DFT results

## PtAuAl (Cmmm, No. 65), superlattice period 1 + 1
DFT (PBEsol) results
formation energy: -0.57 eV per atom